DFT results

PW91 gives tetragonal sodium zinc antimonide (P4/nmm, tetragonal) (under biaxial strain of +2% in the (001) plane, other dimensions fixed) a N(E) within ~0.2 eV of EF of 0.131 states/eV per atom.
PBEsol gives tetragonal Mo2RhCu (P4mm, tetragonal) a N(E) within ~0.2 eV of EF of 1.204 states/eV per atom and an avg. Fermi velocity vF of 2.286 10⁵ m/s.